Computed values

r²SCAN+rVV10 predicts that Al5PSb4 (R3m) (+1.5% biaxial strain in the (0001) plane) has a hole mass (harmonic mean over directions) of 0.222 m_e.
HSE06 gives Ba1 Hf1 O8 Sb2 (#12) (ε_biax = +1.5% in the (001) plane, all other strains zero) (remark: doubtful) a hole mass (harmonic mean over directions) of 4.261 m_e.
rev-vdW-DF2 gives ordered Ga0.75Al0.25Se0.5S0.5 (#156) a hole mass (harmonic mean over directions) of 0.366 m_e, a shear modulus (Hill average) of 19.85 GPa, a Young's modulus (Hill average) of 49.42 GPa, an elastic constant C11 of 100.1 GPa and an elastic constant C12 of 26.49 GPa.
HSE06+D3(BJ) predicts that C18H8N4O2 (#12) (under uniaxial strain of +1% in the [100] direction) (remark: doubtful) has a hole mass (harmonic mean over directions) of 1.894 m_e.
mBJ predicts that Be1 Mg2 Te3 (#36) has a hole mass (harmonic mean over directions) of 0.505 m_e and a median energy of the optical transitions of 5.706 eV.
TASK gives Al1 F6 Tl1 (#148) (remark: doubtful) a hole mass (harmonic mean over directions) of 2.785 m_e.
HSE06 predicts that Ba3 Fe2 O9 Sr1 (#164) (remark: doubtful) has a hole mass (harmonic mean over directions) of 1.902 m_e.
r²SCAN predicts that FeSbSe (P21/c) (-1.2% biaxial strain in the (001) plane) has a hole mass (harmonic mean over directions) of 0.869 m_e, an energy relative to the unstrained cell of 5.082 meV/atom and a mean in-plane stress, positive in tension of -3.785 GPa.
r²SCAN predicts that Ag1 F4 La1 (#123) (remark: doubtful) has a hole mass (harmonic mean over directions) of 7.113 m_e.
r²SCAN predicts that Hf1 O9 Pb3 Ti2 (#6) (remark: doubtful) has a hole mass (harmonic mean over directions) of 0.541 m_e.
GLLB-SC predicts that Hf2 O8 Si1 Ti1 (#35) has a hole mass (harmonic mean over directions) of 2.901 m_e.
HISS gives C13H16Ru (#19) (under 2 GPa pressure) (remark: doubtful) a hole mass (harmonic mean over directions) of 7.207 m_e.